First-principles data

- CoZnTe2 (space group R3m), (11-20) surface, 6.2 Å film: DFT-PBEsol average nearest-neighbor distance 2.473 Å, separation of the film's two opposite outermost atomic planes 4.698 Å, minimum nearest-neighbour distance 2.177 Å
- L10 NiPt: WC total magnetic moment per atom 0.51 μB/atom; vs measured: NiPt (disordered, Fm-3m): saturation moment per atom = 0.25 μB (disordered, vibrating sample magnetometer)